Calculated properties

r2SCAN+rVV10 run on BP (P63/mmc, hexagonal), under biaxial strain of +1.5% in the (0001) plane, other dimensions fixed finished: electron effective mass = 0.47 electron masses; vs experiment: unstrained BP (zincblende, F-43m): electron mass = 0.67 m_e (300 K)
r²SCAN run on Na3VSSe3 (R3m) finished: electron effective mass = 3.00 electron masses
HSE run on CsHgScF6 (P312) finished: electron effective mass = 0.89 electron masses
r²SCAN run on Cu2MgGeSe4 (I-4) finished: electron effective mass = 0.10 electron masses
GGA-PBEsol run on BiAlB2O6 (C2), +2.25% shear strain between [100] and [010] finished: electron effective mass = 0.86 electron masses
GGA-PBEsol run on Bi4Sc2Ba3 (C2/m, monoclinic), (100)-plane biaxial strain: +1.5% (remark: doubtful: the gap is so narrow that the bands may be inverted) finished: electron effective mass = 0.68 electron masses
TPSS run on HfAu3NaTe4 (P-43m, cubic), (001)-plane biaxial strain: +2.4% finished: electron effective mass = 0.13 electron masses
GGA-PBEsol run on Cs2NaSbClF5 (I4mm) (remark: doubtful) finished: electron effective mass = 3.83 electron masses